Computed values

formula & space group & experiment & method & remark & result \\
\hline
CuPt-ordered InGaP$_2$ & R3m & - & DD-RSH-CAM with spin-orbit coupling & - & theoretical excess of the least direct gap over the band gap by DD-RSH-CAM 0.00 eV \\
PtTi$_4$N$_3$ & P$\bar{6}$m2 & - & r2SCAN & - & magnetic moment 0.0 μB/atom \\
RuO2 & I41/amd & RuO2 (P42/mnm): cohesive energy = 5.02 eV per atom (heats of formation); RuO2 (tetragonal, P42/mnm): density = 6970 kg/m³ (298 K) & r2SCAN & - & density 6.15 g/cm³; cohesive energy 4.96 eV/atom; states at Fermi level 0.255 per eV per atom \\
SrTiNb2N5 & P21/m & - & r2SCAN & - & volume 13 Å³/atom \\
Cr$_3$V$_5$O$_{12}$ & I2$_1$3 & - & r2SCAN+U & - & formation energy -2.4 eV/atom \\
MgCoO$_3$ & Fddd & - & r2SCAN+U & - & formation energy -1.7 eV/atom \\
Mn$_2$FeWO$_6$ & P1 & - & r2SCAN+U & the magnetic order is undecided & largest atomic moment 4.17 μB; magnetisation 0.61 T; lead of parallel spins over the best other order -28.4 meV per magnetic atom \\
LaNi$_2$P$_4$ & I4/mmm & - & r2SCAN & - & magnetic moment 0.0 μB/atom \\